Simulation summary

PBEsol predicts that MgCd4SSe4 (space group Imm2) has a formation energy from the elements of -0.7 eV per atom.